DFT results

r²SCAN+U run on lithium nickel oxide LiNi4O5 [I4/m, No. 87] finished: formation energy = -1.32 eV per atom
PBEsol run on lutetium rhenium oxide Lu5Re2O12 [C2/m, No. 12] finished: formation energy = -2.95 eV per atom
r2SCAN run on U5ON3 [P21/m, No. 11], species: Zr, start: crystal (remark: the crystal is unstable) finished: energy given off on taking up solid Zr = 1.42 eV per Zr atom
r²SCAN+rVV10 run on RuSb2Te [P-1, No. 2] finished: formation energy = -0.31 eV per atom
r²SCAN+U run on chromium niobium oxide Cr2NbO6 [P21, No. 4] finished: total magnetic moment per atom = 0.56 Bohr magnetons per atom
r2SCAN run on lithium iron oxide LiFe3O5 [P21, No. 4] finished: crystallographic density D_x = 3.64 g/cm³, crystal binding energy relative to isolated atoms = 5.03 eV per atom
r2SCAN run on HfO(OH)Cl [P3m1, No. 156] finished: average volume per atom = 13.0 A^3/atom
PBE run on potassium manganese sulfide K3MnS4 [Fmm2, No. 42] finished: total magnetic moment per atom = 0.00 Bohr magnetons per atom
r2SCAN run on lithium copper technetium oxide LiCu3Tc2O6 [C2/m, No. 12] finished: largest atom-resolved magnetic moment = 1.67 Bohr magnetons, saturation magnetisation μ_0M_s = 0.00 T
HSEsol run on strontium silver arsenide SrAgAs [P-6m2, No. 187] finished: formation energy = -0.85 eV per atom
r2SCAN run on SbBO3 [P21/c, No. 14] finished: crystallographic density D_x = 4.17 g/cm³, energy above the convex hull of competing phases = 47 meV atom⁻¹, crystal binding energy relative to isolated atoms = 5.40 eV per atom
r2SCAN run on KRuWO6 [Pmmm] finished: formation energy = -1.78 eV per atom
r²SCAN+rVV10 run on NaTlPo [Pnma, No. 62] finished: formation energy = -0.59 eV per atom
r2SCAN run on yttrium platinum germanide Y2PtGe6 [Amm2, No. 38] finished: average volume per atom = 20.1 A^3/atom
r²SCAN+rVV10 run on CsBiP2S6 [P-1, No. 2] finished: total magnetic moment per atom = 0.00 Bohr magnetons per atom
PBE run on strontium technetium oxide SrTc2O8 [I-4, No. 82] finished: crystallographic density D_x = 3.59 g/cm³, energy above the convex hull of competing phases = -247 meV atom⁻¹, crystal binding energy relative to isolated atoms = 5.53 eV per atom